Calculated properties

| Compound | System | Functional | Remark | Result |
|---|---|---|---|---|
| hydroxylated wurtzite ZnO(0001), with 5.6 bridging OH per nm² | surface Zn atom (bonded to 4 O; 1.3 Å below the adsorbate-free surface's top heavy atom; one of 2 alike) beside intact adsorbed SiH2Cl2, coverage 0.92 per nm² | HSE06 ΔSCF on r2SCAN+rVV10 geometries | its lab check passed, but had no case like this; the slab has an unscreened polarization field; the slab's own field lowers the top's lines by roughly 0.2 eV against the substrate's; its calibration, in a metal, may not carry over; at best metastable, as a reacted form is lower; a bond of the surface opens | binding energy Eb of the zinc 2p3/2 level with respect to the vacuum level of the surface without adsorbates (calibrated to one measured line) 1024.49 eV |
| α-cristobalite SiO2(101) with 2.4 –O–Si(CH₃)₃ and 2.4 OH per nm² | recoil ejection of OH from the surface, 7.402 eV of recoil energy imparted along the outward normal to the entire OH moiety, attached via 1 O–Si bond with its O lying 4.38 Å beneath the topmost atom, 1.63 nm² simulation cell, 0 K, single run | r2SCAN molecular dynamics | - | height gain of the OH after 6.15 fs 0.53 Å; height gain of the OH after 13.6 fs 1.05 Å; height gain of the OH after 22.52 fs 1.53 Å; height gain of the OH after 34.52 fs 2.02 Å; height gain of the OH after 49.52 fs 2.53 Å; height gain of the OH after 67.52 fs 3.03 Å |